- ordered Hf₀.₅Zr₀.₅O₂ (#65), Au interstitial defect: DD-RSH-CAM shortest Au–O bond length, q = +5 1.95 Å, shortest Au–O bond length, q = +4 1.96 Å, shortest Au–O bond length, q = +3 1.96 Å, shortest Au–O bond length, q = +1 2.00 Å, shortest Au–O bond length, q = -1 2.35 Å